- WMoCrN₃ (R32): HSE03 magnetic moment 0.5 μB per atom
- ZrSi3O8 (Cmmm), on the lattice of GeSi3O8: GGA-PBE calculated smallest direct gap 3.236 eV